First-principles data

- a-SiO2 (4.1 OH/nm²), reaction O-H* + Hf(NMe2)4 → O-Hf(NMe2)3* + HNMe2 (Hf(NMe2)4 = tetrakis(dimethylamido)hafnium) at a full inhibitor layer of tris(dimethylamino)(methyl)silane (bound by SiMe(NMe2)3 + H* → SiC5H15N2* + C2H7N; 1.4 per nm²), in-plane cell area 1.45 nm², pressure of the gas 10 Pa: transition-state theory on optB88-vdW//r²SCAN+rVV10 (remark: not checked against measurements; one patch of a glass that a learned potential made; the slab has a lower form; with estimated vibrations) log₁₀ of the net reaction rate per surface site (s⁻¹) at 150 °C, side reactions ignored 0.5, log₁₀ of the net reaction rate per surface site (s⁻¹) at 250 °C, side reactions ignored -0.7, log₁₀ of the net reaction rate per surface site (s⁻¹) at 350 °C, side reactions ignored -1.5
- clean Ru(0001) surface, reaction Ru(dmbd)(CO)3 → Ru(dmbd)(CO)2* + CO* (Ru(dmbd)(CO)3 = tricarbonyl(2,3-dimethylbutadiene)ruthenium) at a full inhibitor layer of butylphosphonic acid (bound by BuPO3H2 → PC4H10O3* + ½ H2; 5.7 per nm²), less one molecule per cell,, in-plane cell area 1.57 nm², pressure of the gas 10 Pa: transition-state theory on r²SCAN+rVV10 (remark: not checked against measurements; from a constrained structure, not a true saddle; the final products' energy is unknown; the reference layer relaxed to a lower form; the top may be a constrained point on the way into the layer; with estimated vibrations) log₁₀ of the net reaction rate per surface site (s⁻¹) at 150 °C, side reactions ignored -32.7, log₁₀ of the net reaction rate per surface site (s⁻¹) at 250 °C, side reactions ignored -26.9, log₁₀ of the net reaction rate per surface site (s⁻¹) at 350 °C, side reactions ignored -23.0
- β-Si3N4(0001) surface with OH and NH densities of 6.0 and 6.0 nm⁻², respectively, reaction O-H* + RuCp2 → O-Ru(C5H5)* + CpH (RuCp2 = bis(cyclopentadienyl)ruthenium), in-plane cell area 1.50 nm², pressure of the gas 10 Pa: transition-state theory on HSE06-D3(BJ)//r²SCAN+rVV10 (remark: r2SCAN+rVV10 missed its lab check on sticking probabilities; the slab has a lower form) log₁₀ of the net reaction rate per surface site (s⁻¹) at 150 °C, side reactions ignored -19.7, log₁₀ of the net reaction rate per surface site (s⁻¹) at 250 °C, side reactions ignored -14.9, log₁₀ of the net reaction rate per surface site (s⁻¹) at 350 °C, side reactions ignored -11.8, log₁₀ of the net reaction rate per surface site (s⁻¹) at 450 °C, side reactions ignored -9.8